DFT results

N4 Sc2 Sn1 Zn1 (I$\bar{4}$, #82), lattice parameters set to ZnAl$_{2}$SnN$_{4}$ values
functional: SCAN0
theoretical smallest direct gap: 5.335 eV

Ga3 In1 P3 Sb1 (P3m1, #156)
functional: r²SCAN+rVV10
formation energy: -0.32 eV/atom

Mo5 Ta1 (Cmmm, #65), biaxially strained by +2% in the (001) plane, cell otherwise fixed
functional: HSE06
lowest optical phonon at the zone centre (negative if imaginary): 151.3 cm⁻¹

As2 Eu1 Mg2 (P$\bar{3}$m1, #164), biaxial ε$_{∥}$ = -1%, (0001) plane
functional: HSE06
remark: without LO-TO splitting
highest zone-center phonon frequency: 280 cm-1

Nb3 W4 (I4/mmm, #139)
functional: r²SCAN+SOC
volume: 16.7 Å³/atom

ScAlWO6 (P-31c)
functional: r2SCAN
remark: without LO-TO splitting
highest zone-center phonon frequency: 829 cm-1

Au1 Cu1 Na2 Te2 (P$\bar{6}$m2, #187)
functional: PBEsol
formation energy: -0.45 eV/atom

MnPtNi2 (I-4m2)
functional: AM05
net magnetic moment: 1.03 μB/atom

F1 Ir1 S1 (R3m, #160)
functional: vdW-DF3-opt1
volume: 15.8 Å³/atom

hafnium monosilicide (Cmcm, #63)
functional: PBEsol
formation energy: -0.90 eV/atom
expt.: HfSi (Pnma): formation enthalpy = -142.26 kJ/mol

Be1 Cd2 Te3 (Cmc2$_{1}$, #36)
functional: PBEsol
volume: 29.4 Å³/atom

Al1 Cu1 Ti1 (Imma, #74)
functional: optB86b-vdW
density of states within about 0.2 eV of the Fermi level: 0.826 states/eV per atom
spin polarisation near the Fermi level: -17.81 %
largest spin moment on one atom: 0.708 μB